| Compound | Symmetry | System | Theory | Remark | Result | experimental value |
|---|---|---|---|---|---|---|
| ZrFeCo4 | F-43m | (001) in-plane biaxial strain of -2.4% | HSE06 | - | density of states within about 0.2 eV of the Fermi level 0.468 states/eV per atom; spin polarisation near the Fermi level -18.97 %; largest spin moment on one atom 3.282 μB | - |
| SbAsTe3 | Pm | Pm configuration, 67% heteroatomic pairs | HSE06 | - | calculated band gap 0.24 eV | - |
| ZrCd2Sb | I-4m2 | - | PET-OMAD-S (machine-learned potential) | without LO-TO splitting | highest zone-center phonon 170 cm⁻¹ | - |
| LiLuS2 | R-3m | - | HSE06 | - | lattice constant a 3.826 Å; lattice constant c 18.41 Å; density 5.250 g/cm³; mean distance to the nearest neighbour 2.685 Å; shortest distance from Lu to its first shell of neighbours 2.680 Å; longest distance from Lu to its first shell of neighbours 2.680 Å | a = 3.813, c = 18.41 Å (α-NaFeO2 type, X-ray diffraction) |